First-principles data

With r2SCAN+rVV10 shifted to the HSE06 gap, we obtain for C2H12F6N2Si (Pnnm, orthorhombic) a refractive index at long wavelengths of 1.40, an electronic permittivity of 1.95, a refractive index at 589 nm of 1.40, a birefringence at long wavelengths of 0.008, a birefringence at 589 nm of 0.009 and a Abbe number of 110.
With r2SCAN shifted to the HSE06 gap, we obtain for Tl6TeO6 (R-3, rhombohedral) a refractive index at long wavelengths of 2.57, an electronic permittivity of 6.60, a refractive index at 589 nm of 2.84, a birefringence at long wavelengths of 0.046, a birefringence at 589 nm of 0.080 and an onset of direct absorption at 1 per μm of 2.67 eV.